Simulation summary

| compound | system | functional | remark | result |
|---|---|---|---|---|
| 5-fold site of α-AlF3(01-12) | ligand transfer F* + GaCl3 → Cl* + GaFCl2, which hands Cl to a top Al atom (originally bonded to 5 F), cell area 1.92 nm² | HSE06-D3(BJ)//r2SCAN+rVV10 | r2SCAN+rVV10 missed its lab check on barriers; no saddle was found; the ligand ends on another atom | intrinsic activation energy (relative to the adsorbed reactant) 2.38 eV |
| gaseous Ru(CO)4(NCMe) | name: (acetonitrile)tetracarbonylruthenium | ωB97M-V without VV10//ωB97X-D3(BJ) | - | dipole moment μ 7.45 D |
| TiN(111) + 1 ML O (next-layer N sites) + 1/3 ML H (on O) | reaction O-H* + HfCp2Cl2 → O-Hf(C5H5)Cl2* + CpH (HfCp2Cl2 = dichlorobis(cyclopentadienyl)hafnium), supercell area of 0.93 nm² | optB88-vdW//r2SCAN+rVV10 | r2SCAN+rVV10 missed its lab check on barriers; a structure isn't fully relaxed; the path was followed in a higher electronic state | Ea from the adsorbed state 1.59 eV; ETS relative to the separated reactants 0.41 eV |
| anatase TiO2 with 1 Sc for Ti and 1 interstitial H in 16 formula units | lowest arrangement found, stress-free, space group Pm | LDA | not checked against measurements | calculated bandgap 2.18 eV |